Compound & Space group & Case & Functional & Remark & Result \\
\hline
addition of H$_{2}$O to aqueous [Sb(H$_{3}$SiO$_{4}$)(OH)$_{2}$] with loss of H⁺ to form [Sb(H$_{2}$SiO$_{4}$)(OH)$_{2}$(H$_{2}$O)]⁻ & - & ligand, in any protonation state: silicate & PBE0-D3(BJ)/SMD//B3LYP-D4 with no outer waters and a literature proton hydration energy & the same calculation in ωB97M-V/SMD missed its lab check; the method's mean absolute error on like measurements is 4.1 log units & acid dissociation exponent at 25 °C 14.8 \\
gas-phase ligand exchange MoCp2Cl2 + AlCl3 → MoCpCl3 + AlCpCl2 & - & - & PBE0-D3(BJ)//ωB97X-D3(BJ) & not checked against measurements; spin-contaminated & 298 K enthalpy of the transition structure for elementary step 1 of 2 on the singlet PES relative to infinitely separated reactants 51.0 kJ mol⁻¹ \\
amorphous HfO$_{2}$ with a surface OH density of 6.7 nm⁻² & - & band of the O-H stretch of hydrogen-bonded OH bonded to two Hf (the lower in wavenumber of 2 such; one mode per cell) at the reacting site after the step O-H* + MoO2Cl2 → O-MoO2Cl* + HCl, 1.2 nm² surface cell & DFT-PBEsol & not checked against measurements; one small patch, and a learned potential made the glass; the product may have lower forms & out-of-plane IR intensity per cell 130 km/mol \\
TaN(001)/m-HfO$_{2}$(001)/TaN(001) stack & - & O atom (bonded to 1 Al at 1.81 Å and 2 Hf at 1.96 to 2.12 Å; bonded to the added Al; 2.0 Å into the monoclinic HfO2(001) from the electrode's outer plane) at Al on Ta's site (0.3 Å outside the electrode's outer plane) in a stack & PBEsol ΔSCF on r2SCAN geometries & atoms' shifts narrowly missed their lab check; one small model of the interface; the stack has a lower, rebuilt form; includes a wider rearrangement of the stack; the shift's zero is unsure by a few tenths of an eV & binding-energy shift of the O 1s photoelectron line from its mean position in defect-free m-HfO$_{2}$(001) at 3–5.5 Å from the metal 0.37 eV; O 1s ΔBE, initial-state part (ref. mean line 3–5.5 Å from the metal in defect-free m-HfO$_{2}$(001)) 0.16 eV; screening part of the O 1s XPS chemical shift, measured from the mean line position 3–5.5 Å away from the metal in (001)-oriented monoclinic HfO$_{2}$ with the defect absent 0.21 eV \\
Si (silicon) & - & N on a lattice site complexed with Au on a lattice site (N$_\text{Si}$–Au$_\text{Si}$), net magnetization 2 μB (q = 0), 1 μB (q = -1) & DFT-HSE06 & the spin is unsure; such energies were too low in their lab check & vertical emission energy for radiative electron capture at charge state 0 0.26 eV; vertical defect-to-conduction-band transition energy, initial charge -1 0.57 eV; vertical luminescence energy for valence-band hole capture, initial defect charge -1 0.57 eV; E$_{abs}$ for hole photoemission to the valence band from q = 0 (vertical) 0.88 eV \\
the gas-phase reaction NbF5(NH3) → NbF5 + NH3 & - & - & a collision-limit estimate on ωB97M-V//PBE0-D3(BJ) & not checked against measurements & log10 of an upper bound on the high-pressure rate constant in s⁻¹ at 200 °C 4.3; log10 of an upper bound on the high-pressure rate constant in s⁻¹ at 300 °C 6.5; log10 of an upper bound on the high-pressure rate constant in s⁻¹ at 400 °C 8.0 \\
short-circuited MoN(0001)/ZnO(0001)/MoN(0001) capacitor with a wurtzite film and N-terminated electrodes & - & idealized single-domain stack with sharp interfaces, film of 8 cation planes, its in-plane lattice imposed on MoN (NiAs prototype) & r2SCAN+rVV10 & this method missed its lab check; an electrode reconstructed; carriers spilled into the film in r2SCAN+rVV10, so barriers and fields reflect a pinned band edge, not the interface; includes any change in the interface's bonding & Δφ$_{Bn}$ on switching P from pointing toward the electrode to pointing away from it 0.50 eV; screening length λ$_{eff}$ 0.027 angstrom \\
Dy$_{2}$O$_{3}$ (dysprosia) & Ia-3, #206 & Nb incorporated on the Dy sublattice (Nb$_\text{Dy}$), Wyckoff 8a site, 6-fold coordinated by O, mean neighbour distance 2.28 Å & DFT-r2SCAN & - & d$_{min}$(Nb–O), q = 0 2.19 angstrom; magnitude of the Nb displacement from its lattice site for defect charge 0 0.00 angstrom; d$_{min}$(Nb–O), q = -1 2.31 angstrom; magnitude of the Nb displacement from its lattice site for defect charge -1 0.01 angstrom \\
clean α-Al$_{2}$O$_{3}$(1-102) surface & - & ordered monolayer of the phosphonic acid C6H7O3P (R-PO(OH)2 → RPO3H* + H*, R = phenyl, H* on a surface anion), surface density 4.11 molecules per nm², 2 in each cell & rev-vdW-DF2 & not checked against measurements; protons moved, so the layer isn't quite the equation's product & reaction energy per molecule relative to the uncoated surface and gas-phase molecules (negative = favorable) -4.35 eV; area-normalized reaction energy with respect to the uncoated substrate and the vapor (negative values favorable) -17.9 eV/nm² \\
cubic cerium dioxide & - & K incorporated on the Ce sublattice (K$_\text{Ce}$) & DFT-r2SCAN & - & Bader charge on K for defect charge state q = +1 0.84 e; Bader charge on K for defect charge state q = -1 0.82 e; Bader charge on K for defect charge state q = -3 0.80 e \\
gaseous PH(iPr) & - & name: hydrido(isopropyl)phosphorus & binary-encounter-Bethe (BEB) theory on G0W0 levels//ωB97X-D3(BJ) & not checked against measurements & total electron-impact ionization cross section Q$_{ion}$(10 eV) 0.161 Å²; total electron-impact ionization cross section Q$_{ion}$(12 eV) 0.722 Å²; total electron-impact ionization cross section Q$_{ion}$(15 eV) 2.20 Å²; total electron-impact ionization cross section Q$_{ion}$(20 eV) 5.28 Å²; total electron-impact ionization cross section Q$_{ion}$(30 eV) 9.59 Å²; total electron-impact ionization cross section Q$_{ion}$(50 eV) 12.7 Å² \\
the reaction SiH2I* → SiHI* + H* on Si-terminated HfSi(210) (axes b < c < a) & - & - & optB88-vdW//rev-vdW-DF2 & the same calculation in rev-vdW-DF2 missed its lab check; the barrier may be far too high, as the path may not begin at the reactant's lowest pose & activation barrier relative to the adsorbed reactant 0.52 eV \\